{"formula": "strontium difluoride(001) surface", "sg": "Pnma", "case": "14.8 Å thin film", "xc": "DFT (PBEsol)", "electron affinity [eV]": 1.01}
{"formula": "zinc blende aluminium antimonide(110) surface", "case": "19.8 Å thin film", "xc": "r2SCAN meta-GGA", "electron affinity [eV]": 4.14, "observed": "electron affinity = 3.65 eV (single crystal, (110) face, photoelectric threshold minus gap)"}
{"formula": "AlGaN₂(10-10) surface", "sg": "R-3m", "case": "3.4 Å thin film", "xc": "DFT (PBE)", "electron affinity [eV]": 4.89}
{"formula": "alpha-Ga2O3", "sg": "R-3c", "case": "(0001) surface, 4.5 Å film", "xc": "RPBE+D3", "electron affinity [eV]": 3.64, "observed": "Ga2O3 (β): electron affinity = 4 eV (bulk)"}
{"formula": "MoSSe", "sg": "Cm", "case": "sheet, 3 layers", "xc": "r2SCAN+rVV10", "remark": "doubtful", "electron affinity [eV]": 4.35}
{"formula": "molybdenum(IV) telluride", "case": "ultrathin sheet", "xc": "DFT (PBE)", "electron affinity [eV]": 3.79}
{"formula": "HfZrS3Se", "case": "sheet", "xc": "DFT-LDA", "electron affinity [eV]": 5.42}
{"formula": "alpha-quartz germanium(IV) oxide(0001) surface", "case": "11.4 Å thin film", "xc": "DFT (PBE)", "electron affinity [eV]": 4.97}
{"formula": "MgCdZn₂O₄(010) surface", "sg": "Cm", "case": "5.0 Å thin film", "xc": "PBE+D3(BJ)", "electron affinity [eV]": 3.92}
{"formula": "CaZn₂Sb₂(10-11) surface", "sg": "P-3m1", "case": "13.8 Å thin film", "xc": "optB86b-vdW", "electron affinity [eV]": 3.80}
{"formula": "anti-PbCl2-type dirubidium sulfide(010) surface", "case": "5.0 Å thin film", "xc": "DFT (PBEsol)", "electron affinity [eV]": 0.96}
{"formula": "BaHfO₂(11-20) surface", "sg": "R3m", "case": "5.5 Å thin film", "xc": "DFT-LDA", "electron affinity [eV]": 1.75}
{"formula": "InSc₂N₃(11-20) surface", "sg": "P3m1", "case": "5.2 Å thin film", "xc": "DFT (PBE)", "electron affinity [eV]": 2.62}
{"formula": "WMoO6", "sg": "Pm", "case": "sheet, 2 layers", "xc": "DFT-LDA", "remark": "doubtful", "electron affinity [eV]": 7.35}
{"formula": "SnPtS₄", "sg": "P2/m", "case": "ultrathin sheet, 3 layers thick", "xc": "PBE+D3(BJ)", "electron affinity [eV]": 4.87}
{"formula": "CaF2", "sg": "Fm-3m", "case": "(111) surface, 18.8 Å film", "xc": "DFT-LDA", "electron affinity [eV]": 1.67}
{"formula": "GaAl₂PAs₂(010) surface", "sg": "Imm2", "case": "12.0 Å thin film", "xc": "HSE06 hybrid DFT", "electron affinity [eV]": 3.95}
{"formula": "NaSnN(11-20) surface", "sg": "P6₃mc", "case": "5.0 Å thin film", "xc": "DFT (PBEsol)", "electron affinity [eV]": 2.21}
{"formula": "hafnium(IV) oxide", "case": "(100)-oriented film, ca. 10 Å thick, outermost oxygen exchanged for sulfur", "xc": "DFT (PBE)", "electron affinity [eV]": 5.04}
{"formula": "K₂PtC₂(11-20) surface", "sg": "P-3m1", "case": "12.7 Å thin film", "xc": "HSE06@PBE", "electron affinity [eV]": 2.09}
{"formula": "hexagonal La2O3", "sg": "P-3m1", "case": "(0001) surface, 18.6 Å film", "xc": "r2SCAN+rVV10", "electron affinity [eV]": 1.49, "observed": "La2O3 (P-3m1): electron affinity = 1.9 eV"}
{"formula": "Pb₄SO₃", "case": "ultrathin sheet", "xc": "DFT (PBE)", "electron affinity [eV]": 2.61}
{"formula": "Bi4PO4Cl", "sg": "C2/m", "case": "(010) surface, 7.7 Å film", "xc": "DFT (PBE)", "electron affinity [eV]": 3.43}
{"formula": "InGa₂P₂As", "case": "(100)-oriented film, approximately 8 Å thick, indexed in the ordered unit cell, with Sb on the outermost As sites", "xc": "PBE+D3", "electron affinity [eV]": 3.81}
{"formula": "tetragonal calcium wolframate(001) surface", "case": "5.8 Å thin film", "xc": "HSE06@PBE", "electron affinity [eV]": 2.66}
{"formula": "w-boron nitride(10-10) surface", "case": "8.8 Å thin film", "xc": "DFT (PBEsol)", "electron affinity [eV]": 2.71, "observed": "BN (cubic, F-43m): electron affinity = -0.3 eV"}
{"formula": "Li₂HOI(001) surface", "sg": "Pnma", "case": "9.7 Å thin film", "xc": "PBE+D4", "electron affinity [eV]": 1.88}
{"formula": "mercury(II) selenide", "case": "(110)-oriented film, ca. 9 Å thick, outermost selenium exchanged for tellurium", "xc": "DFT-LDA", "electron affinity [eV]": 4.42}
{"formula": "InGaO₃(0001) surface", "sg": "R-3", "case": "14.3 Å thin film", "xc": "DFT (PBE)", "electron affinity [eV]": 4.57}
{"formula": "Zn2GeS4", "sg": "I-42m", "case": "(101) surface, 14.0 Å film", "xc": "HSE06@PBE", "electron affinity [eV]": 3.31}
{"formula": "BiSc₂SbTe₆", "case": "ultrathin sheet", "xc": "PW91", "remark": "doubtful", "electron affinity [eV]": 4.36}
{"formula": "ferroelectric lithium metaniobate(11-20) surface", "case": "5.1 Å thin film", "xc": "DFT (PBEsol)", "electron affinity [eV]": 2.80, "observed": "LiNbO3 (R3c): electron affinity = 1.5 eV"}